Crystal & Case & Functional & Remark & Result \\
\hline
Ti adatom on Si/Ti-terminated C54 TiSi2(100) & ideal bulk-terminated cut, axes labelled a < b < c & PBEsol + transition-state theory with r2SCAN vibrations & the same calculation in r2SCAN missed its lab check on pure metals' adatoms; a lower path may exist; may depend on the cell's size; uses lower magnetic states in which it wasn't relaxed; this ideal face wouldn't be stable in equilibrium; the path runs obliquely to this direction & log₁₀(D_⊥ / cm² s⁻¹) of the defect at 300 °C, perpendicular to [0-11] -18.3; log10 surface mass diffusivity δD [cm³/s], stoichiometric crystal, across [0-11], 100 °C -39.5; log10 surface mass diffusivity δD [cm³/s], stoichiometric crystal, across [0-11], 300 °C -29.2; log10 surface mass diffusivity δD [cm³/s], stoichiometric crystal, across [0-11], 400 °C -26.4 \\
the Mo adatom on Si-terminated C11b MoSi2(101) & ideal cut, lowest-energy termination & RPBE + transition-state theory with r2SCAN vibrations & the same calculation in r2SCAN missed its lab check on pure metals' adatoms; a lower path may exist; this ideal face wouldn't be stable in equilibrium & log₁₀(D_⊥ / cm² s⁻¹) of the defect at 300 °C, perpendicular to [010] -14.9 \\